ordered Mg0.5Zn0.5S [P3m1, no. 156], (11-20) facet, 5.8 Å thick layer / DFT (r2SCAN) / ionization potential 6.4 eV